First-principles data

PET-MAD-S 1.6 (machine-learned potential) run on Li2TaNbO6 in R3, No. 146, under biaxial strain of +1% in the (0001) plane finished: strain energy per atom = 2.206 meV atom⁻¹, avg. in-plane stress (+ = tension) = 3.194 GPa
MACE-MPA-0 (machine-learned potential) run on Ta2AsP in Imm2 finished: polycrystalline shear modulus in the Voigt-Reuss-Hill approximation = 122.0 GPa, VRH Young's modulus = 304.5 GPa
GGA-PBE run on SnSi3Ge4 in P-4m2, No. 115 finished: lowest zone-center optical phonon frequency (negative if imaginary) = 54.99 cm-1
PET-MAD-S 1.6 (machine-learned potential) run on RbGaCuN2 in P-4m2, No. 115 finished: V/N = 17 Å3/atom
GW (G₀W₀@PBE) run on wurtzite AlP in P63mc, on the lattice of GaP finished: computed E_gap = 2.8 eV [expt.: unstrained AlP (zincblende, F-43m): band gap 2.45 eV (298 K, indirect)]
r²SCAN run on In4PO4I in C2/m, +3% uniaxial strain along [100] finished: strain energy per atom = 3.161 meV atom⁻¹, stress along the uniaxial loading direction (positive for tension) = 1.869 GPa
GGA-PBE run on YCd4SbO4 in P4/mmm, No. 123 finished: V/N = 18 Å3/atom
GGA-PBEsol run on Li2PbTiO4 in I-4m2, No. 119, under 6 GPa finished: V/N = 12 Å3/atom
SCAN run on CdZn5O6 in Cm finished: computed minimum direct band gap = 0.732 eV
r²SCAN run on Al2Sc2InGa2N7 in Imm2, No. 44 finished: mass per unit volume = 5.757 g cm⁻³, ⟨dNN⟩ = 2.114 Å, unit-cell edge length a = 3.054 Å, b = 4.374 Å, unit-cell parameter c = 21.43 Å, average Al-site bond length (6 nearest neighbors) = 2.129 Å
GGA-PBE run on YAl2BSb4 in P3m1, No. 156 (remark: doubtful) finished: electronic DOS in a window of about ±0.2 eV centered on the Fermi energy = 0.063 states/eV per atom
PET-OMat-S (machine-learned potential) run on Sc3SnGe in Pm-3m finished: bulk modulus K = 63 GPa
AM05 run on IrIn in Pm-3m, No. 221, under biaxial strain of +1% in the (001) plane finished: V/N = 16 Å3/atom
HSE06@PBE run on InNbO4 (indium niobate) in Cmmm, No. 65, under biaxial strain of -1% in the (001) plane finished: computed minimum direct band gap = 4.134 eV
rVV10 run on Sn2TeSe in Pmc21 finished: ΔHf = -0.4 eV atom⁻¹
PET-OMat-S (machine-learned potential) run on PbGeC2 in P-4m2, No. 115, uniaxial strain ∥ [110]: +1% finished: V/N = 15 Å3/atom